Calculated properties

Q: What does DFT (PBEsol) give for ordered Sc0.125Ga0.5Al0.375N [Pm] (-1% axial strain in the [100] direction)?
A: The hole effective mass (harmonic mean over directions) is 0.746 m0, the E_strained − E_unstrained is 0.920 meV atom⁻¹ and the axial stress under uniaxial loading (tensile positive) is -2.536 GPa.

Q: What does DFT-LDA give for Cd2ZnS3 [I-4m2] (+1% axial strain in the [100] direction)?
A: The hole effective mass (harmonic mean over directions) is 0.317 m0, the E_strained − E_unstrained is 0.453 meV atom⁻¹ and the axial stress under uniaxial loading (tensile positive) is 0.658 GPa.

Q: What does DFT (PBEsol) give for Al2GeSiO7 [Cm] (remark: doubtful)?
A: The hole effective mass (harmonic mean over directions) is 1.855 m0.

Task: estimate the DFT (PBE) result for Sc2AlN3 [Immm] (under biaxial strain of +0.5% in the (001) plane).
Answer: hole effective mass (harmonic mean over directions) 0.409 m0

Task: estimate the GLLB-SC result for HgZnS2 [P63mc] (at 4.5 GPa).
Answer: hole effective mass (harmonic mean over directions) 0.348 m0

Q: What does DFT (PBEsol) give for K3ScF6 [Fm-3m] (lattice fixed to that of K3GaF6) (remark: doubtful)?
A: The hole effective mass (harmonic mean over directions) is 4.808 m0.

Q: What does WC give for Al3P2As [P3m1]?
A: The hole effective mass (harmonic mean over directions) is 0.306 m0.

Q: What does optB88-vdW give for CdZnNb2S7 [C2] (under biaxial strain of -1.5% in the (001) plane)?
A: The hole effective mass (harmonic mean over directions) is 0.495 m0.

Task: estimate the DFT (PBE) result for ZrTeO4 [Cmmm] (remark: doubtful).
Answer: hole effective mass (harmonic mean over directions) 2.139 m0

Task: estimate the revPBE result for a 2D sheet of HfSe2.
Answer: hole effective mass (harmonic mean over directions) 0.161 m0

Q: What does DFT-LDA give for ScGa2AlO6 [Cm]?
A: The hole effective mass (harmonic mean over directions) is 2.448 m0.

Q: What does r²SCAN+rVV10 give for Li2CaGeO4 [I-42m] (-1% biaxial strain in the (001) plane)?
A: The hole effective mass (harmonic mean over directions) is 2.463 m0, the E_strained − E_unstrained is 1.360 meV atom⁻¹ and the average in-plane stress (tensile positive) is -2.032 GPa.